{"compound": "AlN(10-10) facet whose top Al atoms each carry one OH and whose top N atoms each carry one H", "system": "etch step *Al + *NH2 + HF(g) → *Al-F + NH3(g) (HF turning NH2 into NH3; once the site has reacted with 1 HF), in-plane cell area of 0.93 nm²", "method": "r2SCAN+rVV10", "remark": "the surface is metastable, as it has a lower form", "Al-F distance in the product between the atoms that were meant to bond [Å]": 3.73}